{"formula": "the gas-phase ion-pair formation e⁻ + Mo(NMe2) → Mo⁻ + NMe2⁺ (rearranged) + e⁻", "xc": "ωB97M-V//ωB97X-D3(BJ)", "remark": "not checked against measurements", "reaction threshold energy from thermochemistry at 0 K [eV]": 7.32}